formula  symmetry  system  theory  remark  result  experimental value
Li9Al13Cr6O30  P-1  -  r²SCAN+U  -  magnetic moment per atom 0.00 Bohr magnetons per atom  -
inverse perovskite Ca3SnO(110) surface  -  -  DFT-r2SCAN  may be polar  surface energy γ 1.41 J/m²  -
BaSn3  R-3m  treated as non-magnetic  DFT-r2SCAN  -  enthalpy of formation -0.49 eV/atom  BaSn3 (P63/mmc): formation enthalpy -46.5 kcal/mol (298 K)
CeMnSe3  Pnma  -  DFT-r2SCAN  -  enthalpy of formation -1.51 eV/atom  -
hollandite-type MnO2  -  -  DFT-HSE06  -  magnetic moment per atom 0.00 Bohr magnetons per atom  -
Sc4CS4  P-1  -  DFT-r2SCAN  -  magnetic moment per atom 0.00 Bohr magnetons per atom  -
NaLi3Hg2O4  Pm  -  DFT-r2SCAN  -  enthalpy of formation -1.37 eV/atom  -
BiTiRuO6  P312  -  DFT-HSE06  -  calculated energy band gap 1.46 eV  -
RbBeSb  P213  -  DFT-r2SCAN  -  enthalpy of formation -0.16 eV/atom  -
Ta2NiO4Se2  P21/c  -  r²SCAN+rVV10  -  highest magnetic moment on any atom 1.22 μB; volume magnetization μ_0M 0.00 T; energy gain of the FM state over the most stable alternative spin configuration -21 meV per magnetic atom  -
Rb5S4F  I4/mcm  -  r²SCAN+rVV10  -  mass per unit volume 3.09 g/cc; cohesive energy (E_coh) 3.17 eV/atom  -
AgInO(AsO4)  P-1  -  r²SCAN+rVV10  -  enthalpy of formation -1.24 eV/atom  -
Chevrel-phase TbMo6S8  -  -  DFT-r2SCAN  -  G 48 GPa; E-modulus 124 GPa  -
Mn3P2  R32  -  r²SCAN, by a search for non-collinear orders  -  M_tot (noncollinear) 0.00 μB per formula unit  -
VTe  R-3m  -  r²SCAN+rVV10  -  mass per unit volume 6.51 g/cc; cohesive energy (E_coh) 4.31 eV/atom  -
double perovskite Ba2MnWO6  -  -  r²SCAN+U  -  K_0 135 GPa  -
Sc3HfH8(010) surface  Cmmm  -  DFT-r2SCAN  -  work function 2.40 eV  -
Ba3RuO6  P21/c  -  DFT-r2SCAN  -  magnetic moment per atom 0.00 Bohr magnetons per atom  -
La2YCuO5  C2/m  -  DFT-r2SCAN  -  mass per unit volume 5.57 g/cc; decomposition energy ΔE_d (compound minus competing phases) 98 meV/atom; cohesive energy (E_coh) 6.46 eV/atom  -
Cs2ErInBr6  Fm-3m  -  DFT-HSE06  4f levels left out  calculated energy band gap 3.50 eV  -
MnRh3Sb4  Pm  -  r²SCAN+rVV10  -  mass per unit volume 8.94 g/cc; cohesive energy (E_coh) 4.45 eV/atom; total density of states (TDOS) at E_F 0.232 per eV per atom  -
Ni6PtGa(113) surface  P4/mmm  -  DFT-PBEsol  -  work function 5.03 eV  -
MgHf2Ta2N6H2  R-3m  -  DFT-r2SCAN  -  K_0 114 GPa  -
LaPtNbO6  P312  -  DFT-r2SCAN  -  mass per unit volume 6.93 g/cc; decomposition energy ΔE_d (compound minus competing phases) 77 meV/atom; cohesive energy (E_coh) 6.09 eV/atom  -
LiSbF6  R-3  -  the RPA on formation and cohesion (on r²SCAN's orbitals)  -  compound formation energy from RPA total energies -2.63 eV/atom; atomisation energy per atom within the random phase approximation (RPA) 3.70 eV/atom  -
perovskite NdCrO3  -  -  r²SCAN+U  -  K_0 193 GPa  -
HfMoRu  Cmmm  -  DFT-r2SCAN  -  calculated energy band gap 0.00 eV  -
Cu4AlP2  Amm2  -  r²SCAN+rVV10  -  enthalpy of formation -0.24 eV/atom  -
MgHgSe2  Pmn21  -  r²SCAN+rVV10  -  mass per unit volume 5.79 g/cc; decomposition energy ΔE_d (compound minus competing phases) 35 meV/atom; cohesive energy (E_coh) 2.82 eV/atom  -
Sr5C2Te  Cmmm  -  DFT-r2SCAN  -  mass per unit volume 3.91 g/cc; decomposition energy ΔE_d (compound minus competing phases) 471 meV/atom; cohesive energy (E_coh) 3.42 eV/atom; total density of states (TDOS) at E_F 0.34 per eV per atom  -
GaSn4Sb(11-20) surface  P63mc  -  r²SCAN+rVV10  -  surface energy γ 0.65 J/m²  -
Ni2HfO5  P21/c  -  r²SCAN+U  the magnetic order is undecided  highest magnetic moment on any atom 1.23 μB; volume magnetization μ_0M 0.27 T; magnitude of the spin polarization at the Fermi level 100 %; energy gain of the FM state over the most stable alternative spin configuration 1 meV per magnetic atom  -